First-principles data

beta-Si$_{3}$N$_{4}$, H at an interstitial site adjacent to C substituting for N, N site, CN = 3 (Si), d$_{avg}$ = 1.74 Å, M = 1 μB (q = -1), 0 μB (q = -2), metastable at q = -1 / HISS (remark: one charge is never the lowest (negative U); the pair isn't bound at some charges) / mass-weighted lattice relaxation ΔQ between the -1 and -2 charge states: 1.53 amu^½ Å / maximum atomic displacement between charge states -1 and -2: 1.03 Å
baddeleyite-type HfO$_{2}$, native O interstitial adjacent to H at an interstitial site, overall spin moment 1 μB when the defect charge is +2, 0 μB when it is +1, metastable arrangement when it is +2 / hybrid DFT (HSE06) (remark: the pair isn't bound at some charges; one charge is only metastable) / mass-weighted lattice relaxation ΔQ between the +2 and +1 charge states: 3.15 amu^½ Å / maximum atomic displacement between charge states +2 and +1: 0.14 Å
InGaZnO$_{4}$ in P2/m, no. 10, F at an interstitial site adjacent to F substituting for O, ordered-cation cell, O site, neighbours 2 Ga + 2 Zn, d$_{avg}$ = 1.99 Å, M = 2 μB (q = +2), M = 1 μB (q = +1), metastable at q = +1 / DD-r²SCAN / mass-weighted lattice relaxation ΔQ between the +2 and +1 charge states: 3.31 amu^½ Å / maximum atomic displacement between charge states +2 and +1: 0.19 Å
α-quartz SiO2 in P3221, P on Si's site next to interstitial H, net spin 1 μB at charge +1 and 0 μB at charge 0, in a metastable form at charge +1 / hybrid DFT (HSE06) (remark: one charge is never the lowest (negative U)) / mass-weighted lattice relaxation ΔQ between the +1 and 0 charge states: 4.33 amu^½ Å / maximum atomic displacement between charge states +1 and 0: 0.79 Å
HfZrO$_{4}$ in Pc, no. 7, O vacancy adjacent to Si substituting for Hf, at an O site coordinated by 2 Hf and 1 Zr (mean distance 2.11 Å), magnetic moment 1 μB in charge state +1 and 0 μB in charge state 0, metastable configuration in charge state +1 / DFT (r2SCAN) (remark: it has rearranged away from the named sites; one charge is never the lowest (negative U)) / mass-weighted lattice relaxation ΔQ between the +1 and 0 charge states: 3.29 amu^½ Å / maximum atomic displacement between charge states +1 and 0: 0.31 Å
Si, substitutional Se dopant adjacent to a substitutional Au dopant, M$_{tot}$ = 2 μ_B at q = +1, M$_{tot}$ = 1 μ_B at q = 0 / DFT (r2SCAN) (remark: the spin is unsure) / mass-weighted lattice relaxation ΔQ between the +1 and 0 charge states: 2.39 amu^½ Å / maximum atomic displacement between charge states +1 and 0: 0.13 Å
θ-Al$_{2}$O$_{3}$ in C2/m, no. 12, Si substituting for Al, Al sublattice position coordinated by 4 O atoms, mean separation 1.77 Å, total spin magnetization 1 μB (charge state 0), 0 μB (charge state -1) / hybrid DFT (HSE06) (remark: one charge is never the lowest (negative U)) / mass-weighted lattice relaxation ΔQ between the 0 and -1 charge states: 1.69 amu^½ Å / maximum atomic displacement between charge states 0 and -1: 0.15 Å
wurtzite AlN in P63mc, Sb on N's site, net spin 0 μB at charge 0 and 1 μB at charge -1 / hybrid DFT (HSE06) / mass-weighted lattice relaxation ΔQ between the 0 and -1 charge states: 2.33 amu^½ Å / maximum atomic displacement between charge states 0 and -1: 0.19 Å
MgO, Rh substituting for Mg, M$_{tot}$ = 1 μ_B at q = +2, M$_{tot}$ = 0 μ_B at q = +1 / DFT (r2SCAN) / mass-weighted lattice relaxation ΔQ between the +2 and +1 charge states: 0.92 amu^½ Å / maximum atomic displacement between charge states +2 and +1: 0.08 Å
cubic Sc2O3 in Ia-3, Al on Sc's site, on the Sc site with 6 O neighbours at a mean 2.12 Å, net spin 1 μB at charge +1 and 0 μB at charge 0, in a metastable form at charge +1 / hybrid DFT (HSE06) / mass-weighted lattice relaxation ΔQ between the +1 and 0 charge states: 2.09 amu^½ Å / maximum atomic displacement between charge states +1 and 0: 0.19 Å
3C-SiC, Al substituting for Si, M$_{tot}$ = 1 μ_B at q = 0, M$_{tot}$ = 0 μ_B at q = -1 / HISS / mass-weighted lattice relaxation ΔQ between the 0 and -1 charge states: 0.90 amu^½ Å / maximum atomic displacement between charge states 0 and -1: 0.10 Å
interstitial O in the SiO$_{2}$/Si(111) interface region, 2.9 Å deep in a-SiO$_{2}$ from interface 1, 1 O + 1 Si bonded in charge state 0, 2 Si bonded in charge state -2 / hybrid DFT (HSE06) (remark: one site in one model; a metastable level; this method missed its lab check; includes rebonding) / 1D configuration coordinate offset ΔQ, charge states 0/-1: 6.1 amu^½ Å
Si on Hf's site near the interface of monoclinic HfO2(001) on amorphous SiO2, 1.3 Å into the monoclinic HfO2 from interface 1, at a site bonded to 7 O / hybrid DFT (HSE06) (remark: one site in one model; involves a charge at which the stack's own anions bond to each other; this method missed its lab check; includes rebonding) / 1D configuration coordinate offset ΔQ, charge states +2/0: 12.2 amu^½ Å
bixbyite In2O3 in Ia-3, As on O's site, net spin 1 μB at charge +2 and 0 μB at charge +1 / HISS (remark: it has rearranged away from the named sites; one charge is never the lowest (negative U)) / mass-weighted lattice relaxation ΔQ between the +2 and +1 charge states: 2.78 amu^½ Å / maximum atomic displacement between charge states +2 and +1: 0.13 Å
V_O near the m-ZrO$_{2}$(001)/a-SiO$_{2}$ interface, 4.6 Å deep in the a-SiO$_{2}$ layer measured from interface 2, bonded to 2 Si / hybrid DFT (HSE06) (remark: one site in one model; not converged with the cell's size; this method missed its lab check; includes rebonding) / 1D configuration coordinate offset ΔQ, charge states +2/0: 15.0 amu^½ Å
C in Fd$\bar{3}$m, no. 227, substitutional Sc dopant, M$_{tot}$ = 0 μ_B at q = +1, M$_{tot}$ = 1 μ_B at q = 0 / HISS (remark: the spin is unsure; may be a broken-symmetry spin state) / mass-weighted lattice relaxation ΔQ between the +1 and 0 charge states: 2.55 amu^½ Å / maximum atomic displacement between charge states +1 and 0: 0.34 Å
cubic Y2O3 in Ia-3, Al on Y's site, on the Y site with 6 O neighbours at a mean 2.28 Å, net spin 1 μB at charge +1 and 0 μB at charge 0 / DD-r²SCAN / mass-weighted lattice relaxation ΔQ between the +1 and 0 charge states: 2.65 amu^½ Å / maximum atomic displacement between charge states +1 and 0: 0.16 Å
tetragonal SrTiO$_{3}$ in I4/mcm, no. 140, Ag substituting for Ti, M$_{tot}$ = 2 μ_B at q = -1, M$_{tot}$ = 1 μ_B at q = -2 / DFT (r2SCAN) (remark: depends on the cell's size; may include a distortion of the host itself) / mass-weighted lattice relaxation ΔQ between the -1 and -2 charge states: 5.09 amu^½ Å / maximum atomic displacement between charge states -1 and -2: 0.31 Å
rhombohedral LaAlO$_{3}$, Co substituting for Al, M$_{tot}$ = 1 μ_B at q = +1, M$_{tot}$ = 0 μ_B at q = 0 / DFT (r2SCAN) / mass-weighted lattice relaxation ΔQ between the +1 and 0 charge states: 1.38 amu^½ Å / maximum atomic displacement between charge states +1 and 0: 0.04 Å
C on Si's site near the interface of nitrided SiO2 on the polar faces of 4H-SiC, 3.9 Å into the 4H-SiC from interface 2, the C face, (000-1), of 4H-SiC against nitrided SiO2, at a site bonded to 4 C / hybrid DFT (HSE06) (remark: one site in one model; one charge is only metastable; this method missed its lab check; includes rebonding) / 1D configuration coordinate offset ΔQ, charge states 0/-2: 3.8 amu^½ Å
GaN, H at an interstitial site adjacent to Mn substituting for Ga, M$_{tot}$ = 3 μ_B at q = +2, M$_{tot}$ = 4 μ_B at q = +1 / hybrid DFT (HSE06) (remark: the pair isn't bound at some charges) / mass-weighted lattice relaxation ΔQ between the +2 and +1 charge states: 1.84 amu^½ Å / maximum atomic displacement between charge states +2 and +1: 0.14 Å
GaP, native Ga interstitial, M$_{tot}$ = 0 μ_B at q = +3, M$_{tot}$ = 1 μ_B at q = +2 / HISS / mass-weighted lattice relaxation ΔQ between the +3 and +2 charge states: 1.10 amu^½ Å / maximum atomic displacement between charge states +3 and +2: 0.05 Å
ZnO, O vacancy adjacent to Na substituting for Zn, M$_{tot}$ = 0 μ_B at q = +1, M$_{tot}$ = 1 μ_B at q = 0 / hybrid DFT (HSE06) (remark: one charge is never the lowest (negative U)) / mass-weighted lattice relaxation ΔQ between the +1 and 0 charge states: 6.38 amu^½ Å / maximum atomic displacement between charge states +1 and 0: 0.45 Å
rutile TiO$_{2}$, Mn substituting for Ti, M$_{tot}$ = 3 μ_B at q = 0, M$_{tot}$ = 4 μ_B at q = -1 / DD-r²SCAN (remark: depends on the cell's size) / mass-weighted lattice relaxation ΔQ between the 0 and -1 charge states: 3.08 amu^½ Å / maximum atomic displacement between charge states 0 and -1: 0.16 Å
tetragonal rutile SnO$_{2}$, N substituting for O, overall spin moment 1 μB when the defect charge is +4, 2 μB when it is +3, metastable arrangement when it is +3 / DFT (r2SCAN) (remark: it has rearranged away from the named sites; the same atoms are lower as another defect; one charge is never the lowest (negative U)) / mass-weighted lattice relaxation ΔQ between the +4 and +3 charge states: 2.22 amu^½ Å / maximum atomic displacement between charge states +4 and +3: 0.12 Å
cubic BN, native B interstitial, M$_{tot}$ = 1 μ_B at q = 0, M$_{tot}$ = 0 μ_B at q = -1 / HISS / mass-weighted lattice relaxation ΔQ between the 0 and -1 charge states: 0.44 amu^½ Å / maximum atomic displacement between charge states 0 and -1: 0.05 Å
beta-Ga$_{2}$O$_{3}$, Na substituting for Ga, Ga sublattice position coordinated by 6 O atoms, mean separation 2.00 Å, total spin magnetization 0 μB (charge state 0), 1 μB (charge state -1) / DD-r²SCAN / mass-weighted lattice relaxation ΔQ between the 0 and -1 charge states: 5.74 amu^½ Å / maximum atomic displacement between charge states 0 and -1: 0.79 Å
H_i point defect near the interface of a-HfO$_{2}$ on a-In$_{2}$O$_{3}$, 3.2 Å from interface 1 in a-In$_{2}$O$_{3}$, bonded to 1 O for q = +1 and to 1 In for q = -1 / hybrid DFT (HSE06) (remark: one site in one model; one charge is only metastable; includes a wider rearrangement of the stack; this method missed its lab check; includes rebonding) / 1D configuration coordinate offset ΔQ, charge states +1/0: 17.4 amu^½ Å
O interstitial near the SiO$_{2}$/GaN(1$\bar{1}$00) interface, 0.7 Å deep in a-SiO$_{2}$ from interface 1, coordination 2 Ga + 1 Si (q = +2), 1 Ga + 1 Si (q = -2) / hybrid DFT (HSE06) (remark: one site in one model; this method missed its lab check; includes rebonding) / 1D configuration coordinate offset ΔQ, charge states 0/-2: 8.5 amu^½ Å
a-ZrO$_{2}$/a-Al$_{2}$O$_{3}$ interface with a nearby oxygen vacancy, 1.9 Å deep in the a-Al$_{2}$O$_{3}$ layer measured from interface 1, bonded to 3 Al / hybrid DFT (HSE06) (remark: one site in one model; the glass itself may hold the carrier; includes a wider rearrangement of the stack; not converged with the cell's size; a lower structure may be missing; this method missed its lab check; includes rebonding) / 1D configuration coordinate offset ΔQ, charge states +2/0: 22.4 amu^½ Å
interstitial H close to the interface between an h-BN overlayer and monolayer MoS$_{2}$, 0.5 Å into the h-BN from interface 1, bonded to 1 N at charge +1, bonded to 1 S at charge -1 / HSE06+D3(BJ) (remark: one site in one model; includes a wider rearrangement of the stack; not converged with the cell's size; this method missed its lab check; includes rebonding) / 1D configuration coordinate offset ΔQ, charge states +1/-1: 4.0 amu^½ Å
near-interface hydrogen interstitial in a-Al$_{2}$O$_{3}$/bixbyite-In$_{2}$O$_{3}$(001), 2.1 Å from interface 1 in a-Al$_{2}$O$_{3}$, bonded to 1 O for q = +1 and to 1 Al for q = -1 / hybrid DFT (HSE06) (remark: one site in one model; one charge is only metastable; this method missed its lab check; includes rebonding) / 1D configuration coordinate offset ΔQ, charge states +1/-1: 11.1 amu^½ Å